First-principles data

BFS [P21/m]
functional: r²SCAN+D3(BJ)
formation energy per atom: -1.6 eV per atom